Computed values

When aluminum nitride (AlN) is calculated with PBE, the isotropic shear modulus μ (Hill approximation) is 120.4 GPa, the VRH Young's modulus is 299.1 GPa, the C11 is 372.8 GPa, the C12 is 127.7 GPa and the C13 is 97.04 GPa. In experiments on it, the shear modulus is 137 GPa (ceramic, 298 K), the Young's modulus is 320 GPa (ceramic, hot isostatically pressed), the C11 is 410 GPa, the C12 is 140 GPa (hexagonal, single crystal, extracted by fitting measured SAW data, surface acoustic wave velocities) and the C13 is 99 GPa.